formula, symmetry, case, method, remark, result
monoclinic hafnium(IV) oxide, -, "Tc atom occupying a Hf lattice site, total spin moment of 0 μB in the -3 charge state and 1 μB in the -4 charge state, with a metastable structure in the -3 charge state", DFT (r2SCAN), "one charge is never the lowest (negative U); a lower electronic state was found; such barriers missed their lab check, and real ones can be far lower", classical capture barrier from the configuration-coordinate curves (electron capture at charge -3) 0.06 eV; Marcus capture barrier (electron capture at charge -3) 0.07 eV
RhCp(CO)2 adsorbed on Rh(111) precovered with 1.9 (Cp) per nm², -, 1.57 nm² cell, rev-vdW-DF2, this method missed its lab check on clean surfaces; it may split as it lands, change in adsorption energy from the clean surface (positive if weaker) 0.01 eV
an isolated pair of neutral Cu and Br atoms, -, "lowest electronic state found, relative to the separate atoms", scalar-relativistic LDA, not checked against measurements, interaction energy (2 Å apart) -3.969 eV
BN, F-43m, "P on N's site, neutral, 1e20 defects/cm³", HSE06 (partly with r²SCAN force constants) + T-matrix and Boltzmann transport, the same calculation in r2SCAN missed its lab check, mean phonon-defect scattering rate from the mass change alone (3 THz) 0.041 ns⁻¹; mean phonon-defect scattering rate from the mass change alone (4 THz) 0.14 ns⁻¹; mean phonon-defect scattering rate from the mass change alone (6 THz) 0.85 ns⁻¹; mean phonon-defect scattering rate from the mass change alone (8 THz) 3.6 ns⁻¹; mean phonon-defect scattering rate from the mass change alone (12 THz) 46 ns⁻¹; mean phonon-defect scattering rate from the mass change alone (16 THz) 75 ns⁻¹
amorphous In-Ga oxide (In:Ga = 2:1), -, "In atom (with a share of the trapped electrons; neighbours O at 2.05, 2.14, 2.18 and 2.20 Å; nearest metal In at 2.78 Å; 4.86 Å from the defect) at interstitial H (charge -1; as a hydroxyl; nearest metals Ga at 2.4 Å, In at 2.5 Å, Ga at 2.6 Å, In at 2.6 Å and In at 2.7 Å)", LAK ΔSCF on r²SCAN geometries, "not checked against measurements; a learned potential made the glass; metals trap two of the electrons, and in HSE06 such forms are almost never as stable as charge +1; without the cell's charged background, about 0.2 eV higher per unit of positive charge", core-level In 3d binding-energy shift (relative to its element's mean in the defect-free film) -0.63 eV
Mo(110) (clean surface), -, "HCOOH adsorbed, 1.12 nm² cell", RPBE//r²SCAN+rVV10, not checked against measurements, molecular adsorption energy (negative if bound) -0.66 eV
gaseous NC4H8, -, name: the neutral radical of the pyrrolidino ligand, CCSD(T)//ωB97X-D3(BJ), -, adiabatic electron affinity 0.61 eV
an extra Ru atom in amorphous Ta75Si25, -, "relaxed from the largest voids, mean over sites", DFT (r2SCAN), not checked against measurements; a learned potential made the glass, solution energy (against bulk Ru) 0.30 eV
β-Ga2O3 (C2/m) with Nb on 4.17% of the Ga sites (1.6×10²¹ cm⁻³), -, "periodic array of neutral dopants, site beside 6 O, at the undoped r2SCAN lattice, site symmetry m, no spin-orbit coupling", TASK on r²SCAN geometries, "not checked against measurements; dopant states pin the Fermi level, so the carrier count is an estimate", theoretical mean energy of the majority-spin Nb d level in the gap (above the valence band edge) 3.93 eV; theoretical bottom of the majority-spin Nb d level in the gap (above the valence band edge) 3.88 eV; theoretical top of the majority-spin Nb d level in the gap (above the valence band edge) 3.96 eV; filling of the majority-spin Nb d level in the gap 100 %; share on Nb of the majority-spin Nb d level in the gap 82 %
amorphous In-Ga-Zn oxide (In:Ga:Zn = 3:2:1), -, "In atom (bonded to 6 O; 3.07 Å from the defect) at an O vacancy holding two H (charge +2; as one H on metal and a hydroxyl; the missing O was bonded to 2 In, 1 Ga and 1 Zn; nearest metals Ga at 1.9 Å, Zn at 2.4 Å, In at 2.7 Å, In at 3.0 Å and In at 3.7 Å)", LAK on r²SCAN geometries, "such values missed their lab check, which had only other elements; a learned potential made the glass; the sign means little, as η is near 1", quadrupole coupling C_Q of ¹¹⁵In 292 MHz
H/Si(111) at a coverage of one H on every top-layer Si atom, -, "etch step (*Si)SiCl3 + H2O(g) → *SiH + SiCl3(OH)(g) (H2O breaking the last Si-Si back bond), 1.15 nm² cell", transition-state theory on rev-vdW-DF2//r²SCAN+rVV10, r2SCAN+rVV10 missed its lab check on barriers, "log10 of the rate of crossing the barrier in s⁻¹ (from the gas at 1 Torr, per free site, 25 °C) -23.4; log10 of the rate of crossing the barrier in s⁻¹ (from the gas at 1 Torr, per free site, 250 °C) -12.3; log10 of the rate of crossing the barrier in s⁻¹ (from the gas at 1 Torr, per free site, 600 °C) -6.3; log10 of the rate constant of crossing the barrier in s⁻¹ (from the adsorbed state, 25 °C) -17.8; log10 of the rate constant of crossing the barrier in s⁻¹ (from the adsorbed state, 250 °C) -5.9"
O_i in a-In-Ga-O (In:Ga = 1:5), -, mean over sites, hybrid DFT (HSE06), "a learned potential made the glass; not checked against measurements, and a related check on crystals missed; the RPA puts such levels lower in energy", transition level below conduction band (0/-2) 1.35 eV